Computed values

According to r²SCAN+rVV10, a shorted capacitor of polar (Pca21) ZrO2 (001) between RuAl(110) electrodes (8 cation planes thick, CsCl-type RuAl strained to fit the film, abrupt single-domain model, polarization counted from cubic fluorite, polarized from bottom to top, with one O moved from the film's outermost layer into the electrode at the bottom interface, one per 80 Å², neutral cell) (remark: this method missed its lab check) has an energy to move that O into the electrode of 2.23 eV.

At the PBEsol with a finer k-mesh on r²SCAN+rVV10 geometries level, a ferroelectric Pca2_1 Hf0.5Zr0.5O2(001) film sandwiched between Zr(0001) electrodes under short-circuit conditions (8 cation planes thick, ordered alloy, hcp Zr strained to fit the film, abrupt single-domain model, polarization counted from cubic fluorite, polarized from bottom to top, with one O moved from the film's outermost layer into the electrode at the top interface, one per 79 Å², neutral cell) (remark: the same calculation in r2SCAN+rVV10 missed its lab check; the electrode is strained by up to 6.6%; an electrode reconstructed) shows an energy to move that O into the electrode of -0.45 eV.